First-principles data

| compound | symmetry | case | theory | remark | result |
|---|---|---|---|---|---|
| AlH3(N(CH3)3) adsorbed on Ir(111) precovered with 2.5 Me-amd per nm² | - | 1.61 nm² cell, Me-amd: N,N'-dimethylacetamidinate | rev-vdW-DF2 | this method missed its lab check on clean surfaces; it may split as it lands; the clean surface's cell may differ in width | change in adsorption energy relative to the clean surface (positive = weaker binding) 1.06 eV |
| zinc-blende GaAs | F-43m | C on As's site next to a vacancy of As, charge +1, spin 1/2, about Cs symmetry, nucleus: Ga with 3 As at 2.41 Å, 4.27 Å from the atom with the most spin, mean of 2 alike | HSE06 | this charge is never the stable one; the isotropic part lacks core polarization | ⁶⁹Ga principal hyperfine coupling constant (smallest in magnitude) 11.3 MHz; intermediate-magnitude principal value of the ⁶⁹Ga hyperfine tensor 11.7 MHz; largest-magnitude principal value of the ⁶⁹Ga hyperfine tensor 67.8 MHz |
| trinickel silicide | Pm-3m, No. 221 | Co in solid solution, rich limits set by the pure elements or spontaneous vacancies, ignoring other compounds | PBEsol on r2SCAN geometries | not checked against measurements | Ni-rich equilibrium activation enthalpy of interstitial diffusion, with its most stable site as the zero of energy 3.94 eV; Si-rich equilibrium activation enthalpy of interstitial diffusion, with its most stable site as the zero of energy 4.65 eV |
| amorphous Ga-Zn oxide (Ga:Zn = 5:1) | - | O atom (bonded to 3 Ga; 3.79 Å from the defect) at an O vacancy holding one H (charge +1; as H on metal; the missing O was bonded to 3 Ga; nearest metals Ga at 1.8 Å, Ga at 1.8 Å, Ga at 2.0 Å, Zn at 2.9 Å and Ga at 3.0 Å) | HSE06 on r2SCAN geometries | such values missed their lab check; a learned potential made the glass | NQCC C_Q for ¹⁷O 5.56 MHz |